Computed values

phosphosilicate glass with one P to eight Si (modelled as Si32P4O74), one N2 molecule, at one cell's lowest site, centred 2.73 Å from the nearest atom of the undisturbed glass, closest contact N to O 2.74 Å
functional: rev-vdW-DF2 on r²SCAN+rVV10 geometries
remark: not checked against measurements; the glass is a bond-switching model
solution energy (relative to the free gas, negative if bound): -0.11 eV

Si$_{42}$C$_{10}$O$_{64}$ model of amorphous silicon oxycarbide containing 9 at.% carbon and no hydrogen, one Ne atom, deepest energy well in a single cell, centered 3 Å from the closest atom of the undisturbed matrix, with a closest contact of 3.01 Å between Ne and O
functional: PBE0-D3(BJ) on r²SCAN+rVV10 geometries
remark: not checked against measurements; the glass is a bond-switching model
solution energy (relative to the free gas, negative if bound): -0.08 eV

NiSi [Pnma], Li on Si's site
functional: optB86b-vdW on r²SCAN geometries
remark: not checked against measurements
defect formation energy of dissolved Li, chemical potentials fixed by bulk Li and bulk Si: 0.43 eV

Al$_{3}$Sc [No. 221], P at a vacancy trap on the Al sublattice, 4 Sc and 8 Al around P, counting Al vacancy formation relative to pure Al, P supplied by PH$_{3}$ with loss of H$_{2}$
functional: r²SCAN+rVV10 on rescaled r²SCAN geometries
remark: not checked against measurements
solution energy E$_{sol}$ excluding zero-point energy: 0.21 eV
energy of dissolution (r2SCAN ZPVE included): 0.00 eV